First-principles data

formula & system & functional & remark & Sn 3d XPS chemical shift relative to the defect-free host [eV] & Sn 3d BE shift due to initial-state effects, relative to the perfect lattice [eV] & final-state term of the Sn 3d CLS (referenced to the defect-free bulk) [eV] \\
\hline
rutile SnO$_{2}$ & carbon atom occupying an oxygen lattice site, charge +4, atom: Sn with 5 O at 1.99 to 2.36 Å and 1 C at 2.35 Å, 2.1 Å from the defect & r²SCAN ΔSCF & such values missed their lab check, which had only other elements; metastable, as the same atoms form a lower defect; a lower, rearranged state exists & 1.48 & 1.73 & -0.25 \\